Computed values

Crystal, Space group, System, Functional, Remark, Axial hyperfine parameter b of ⁹¹Zr (defined by A∥ = a + 2b) [MHz]
monoclinic ZrO2, P21/c, "Li incorporated on the Zr sublattice (LiZr), charge -2, spin 1/2, about C1 symmetry, nucleus: Zr with 7 O at 2.05 to 2.27 Å, 4.77 Å from the atom with the most spin", PBEsol on HSE06 geometries, this charge is never the stable one; the isotropic part lacks core polarization, -0.95
HfZrO4, Pc, "La on Hf's site next to Y on Hf's site, polar orthorhombic phase, Hf and Zr in alternate (001) planes, charge -1, spin 1/2, about C1 symmetry, nucleus: Zr with 7 O at 2.03 to 2.28 Å, 2.07 Å from the atom with the most spin", DD-PBE0 on HSE06 geometries, this charge is never the stable one; the isotropic part lacks core polarization, 0.66